Simulation summary

We ran r2SCAN+rVV10 on amorphous Si0.5B0.45P0.05O1.8 (remark: a learned potential made the glass) and found that its density is 2.025 g/cm³, its Young's modulus is 38.7 GPa, its mean coordination of the cations is 3.56, its mean bond length is 1.520 Å and its formation energy is -2.74 eV/atom.
We ran r2SCAN with HSE06's shift on amorphous Hf59Nb23Bi18 oxide (remark: a learned potential made the glass) and found that its theoretical Tauc gap is 4.22 eV and its refractive index at 633 nm is 2.155.
We ran a learned potential on amorphous aluminum silicon tantalum yttrium oxynitride (Al0.405Si0.375Ta0.12Y0.1O1.315N0.329) and found that its density is 3.804 g/cm³, its number density is 77.93 atoms/nm³ and its mean coordination of the cations is 4.54.
When amorphous Se0.4Te0.26Ge0.21Sb0.13 is calculated with r2SCAN+rVV10 (remark: a learned potential made the glass), the density is 4.918 g/cm³, the Young's modulus is 17.3 GPa, the mean coordination is 2.57, the mean bond length is 2.555 Å and the formation energy is -0.105 eV/atom.